Computed values

At the r2SCAN with HSE06's shift level, a-In10Sb30Se50Te10 (remark: a learned potential made the glass) shows an index of refraction at 1550 nm of 3.421. According to r2SCAN with HSE06's shift, a-Te80Ge11Sn9 (remark: a learned potential made the glass) has an index of refraction at 1550 nm of 4.834. According to r2SCAN with HSE06's shift, a-Ge32Sb31S31Ga6 (remark: a learned potential made the glass) has an index of refraction at 1550 nm of 4.336. At the r2SCAN with HSE06's shift level, a-S62As20Ag18 (remark: a learned potential made the glass) shows an index of refraction at 1550 nm of 2.724. At the r2SCAN with HSE06's shift level, a-Se62Sb32Ge6 (remark: a learned potential made the glass) shows an index of refraction at 1550 nm of 3.017. At the r2SCAN with HSE06's shift level, a-Se50Te38Ge12 (remark: a learned potential made the glass) shows an index of refraction at 1550 nm of 3.436. At the r2SCAN with HSE06's shift level, amorphous Sb20Ag15Ge15Se50 (remark: a learned potential made the glass) shows an index of refraction at 1550 nm of 3.603. At the r2SCAN with HSE06's shift level, a-Ge20S30Sb40Si10 (remark: a learned potential made the glass) shows an index of refraction at 1550 nm of 3.908.